Simulation summary

## a-InGaZnO4 (cooling rate 270 K/ps), Zn atom (bonded to 4 O; 2.81 Å from the defect) at an O vacancy (charge +2; the missing O was bonded to 2 In and 1 Ga; nearest metals In at 2.6 Å, In at 2.6 Å, Zn at 2.8 Å, In at 2.9 Å and Ga at 3.1 Å)
HSE06 on r2SCAN geometries results
remark: such values missed their lab check; a learned potential made the glass
⁶⁷Zn quadrupolar coupling constant C_Q: 23.4 MHz

## amorphous 4:2:3 indium-gallium-zinc oxide, Zn atom (neighbours O at 1.91, 2.02, 2.14 and 2.22 Å; H at 1.76 Å; nearest metal Zn at 2.72 Å; 1.76 Å from the defect) at interstitial H (charge -1; as H on metal; nearest metals Zn at 1.8 Å, In at 1.9 Å, Zn at 3.0 Å, Zn at 3.1 Å and In at 3.2 Å)
r²SCAN results
remark: such values missed their lab check; a learned potential made the glass; usually not the lowest form at this charge
⁶⁷Zn quadrupolar coupling constant C_Q: -22.7 MHz
EFG tensor asymmetry: 0.62

## Ga-Zn-O in the amorphous phase (Ga:Zn at. ratio 1:1), Zn atom (bonded to 4 O at 1.93 to 2.21 Å), defect-free, quenched sample 1
HSE06 on r2SCAN geometries results
remark: such values missed their lab check; a learned potential made the glass; the sign means little, as η is near 1
⁶⁷Zn quadrupolar coupling constant C_Q: 29.4 MHz

## amorphous In-Zn oxide (In:Zn = 1:3), Zn atom (bonded to 4 O at 1.94 to 2.08 Å) (the lower in coupling of 2 such), defect-free, quenched sample 4
r²SCAN results
remark: such values missed their lab check; a learned potential made the glass
⁶⁷Zn quadrupolar coupling constant C_Q: 19.8 MHz
EFG tensor asymmetry: 0.45

## amorphous 1:3:6 indium-gallium-zinc oxide, Zn atom (bonded to 4 O; 2.52 Å from the defect) at interstitial H (charge +1; as a hydroxyl; nearest metals Zn at 2.5 Å, In at 2.5 Å, Zn at 2.8 Å, In at 2.8 Å and Zn at 2.8 Å)
HSE06 on r2SCAN geometries results
remark: such values missed their lab check; a learned potential made the glass; the sign means little, as η is near 1
⁶⁷Zn quadrupolar coupling constant C_Q: 28.1 MHz

## amorphous 5:1:6 indium-gallium-zinc oxide, Zn atom (bonded to 4 O; 2.78 Å from the defect) at an O vacancy (charge +2; the missing O was bonded to 1 In, 1 Ga and 2 Zn; nearest metals Zn at 2.0 Å, Ga at 2.1 Å, In at 2.3 Å, Zn at 2.8 Å and Zn at 3.0 Å)
LAK on r2SCAN geometries results
remark: such values missed their lab check; a learned potential made the glass
⁶⁷Zn quadrupolar coupling constant C_Q: 22.8 MHz